DFT results

adsorbate-free Ni(111) surface, ordered monolayer of the amine C18H39N (R-NH2 → RNH2*, R = octadecyl), areal density 4.81 nm⁻², 1-molecule supercell
functional: r2SCAN+rVV10 on rev-vdW-DF2 geometries
remark: not checked against measurements
reaction energy per molecule relative to the uncoated surface and gas-phase molecules (negative = favorable): -2.35 eV
Φ_bare: 5.01 eV

the aqueous cleavage of the Si-N bond of SiF3-NHSi(CH3)3 (a cluster model of SiCN) by OH⁻, 3 further explicit waters, etchant at 1 mol/L, associative path
functional: ωB97M-V/C-PCM//B3LYP-D4
remark: this method missed its lab check
ΔGRC relative to isolated reactants (T = 25 °C): 26.1 kJ mol⁻¹
Gibbs free energy difference ΔG at 25 °C of transition state 1 (Si-O formation accompanied by H transfer) with respect to the sum of the isolated reactants: 31.0 kJ mol⁻¹
relative free energy ΔG of the adduct IM1 at 25 °C (separated reactants taken as zero): -64.6 kJ mol⁻¹
G(TS2) − G(separated reactants) for H transfer at 25 °C: -11.5 kJ mol⁻¹
relative free energy at 25 °C of the adduct formed as the second intermediate, with the sum of the isolated reactants set to zero: -22.4 kJ mol⁻¹
relative free energy ΔG of the adduct INT3 at 25 °C with the separated reactants as reference: -32.2 kJ mol⁻¹

Si3N4 on the polar faces of GaN, N atom (bonded to 3 Si at 1.75 to 1.95 Å; 2.4 Å from the defect's centre; 3.6 Å into the amorphous Si3N4 from the interface at the N face (000-1) of GaN) at interstitial H (charge +1; 1.9 Å into the amorphous Si3N4 from the interface at the N face (000-1) of GaN) in a stack
functional: HSE06 hybrid DFT
remark: one small model of the interface
ground-state intrinsic atomic orbital (IAO) charge on the nitrogen atom: -1.04 e

added Ag atom in a-Zn2SiO4, charge -1 e, most stable site in each amorphous cell, cell-averaged
functional: r2SCAN meta-GGA
remark: a learned potential made the glass
Bader charge of Ag: 0.16 e
N↑ − N↓: 0.0 Bohr magnetons

low-density amorphous InGaZnO4 (5.24 g/cm³), In atom (bonded to 6 O; to 7 O without the defect; 2.47 Å from the defect) at an O vacancy (charge +2; the missing O was bonded to 1 In, 1 Ga and 1 Zn; nearest metals Ga at 2.4 Å, In at 2.5 Å, Zn at 2.6 Å, Ga at 2.8 Å and Zn at 3.3 Å)
functional: r2SCAN meta-GGA
remark: such values missed their lab check, which had only other elements; a learned potential made the glass
nuclear quadrupole interaction constant C_Q(¹¹⁵In): 238 MHz
quadrupolar asymmetry: 0.79

B/Rh(111) (single adatom)
functional: r2SCAN+rVV10
remark: this method missed its lab check on barriers; the slab's magnetism may be an artefact
adatom migration barrier for hopping in the most favorable direction: 0.495 eV

Si(100)-(2×1) with the dangling bond of every dimer atom saturated by one H, O atom (in C6H14O3V; bonded to C and V; one of 2 alike) of the adsorbed product of the step Si-H* + VO(OiPr)3 → Si-VO(OiPr)2* + iPrOH, θ = 0.85 nm⁻²
functional: r2SCAN ΔSCF on r2SCAN+rVV10 geometries
remark: not checked against measurements; the product may have lower forms
initial-state part of the O 1s shift (relative to O bonded to C and V in gaseous VO(OiPr)3): 0.88 eV

baddeleyite (ZrO2), yttrium dopant on a zirconium site next to a carbon dopant on an oxygen site (Y_Zr–C_O), q = 0, S = 1/2, 3-fold coordinated O site with a mean Zr–O distance of 2.09 Å, approximate C1 symmetry
functional: r2SCAN on HSE06 geometries
integrated spin density summed over all C sites: 0.70 electrons
integrated spin density summed over all O sites: 0.22 electrons
integrated spin density summed over all Y sites: 0.00 electrons
integrated spin density summed over all Zr sites: 0.08 electrons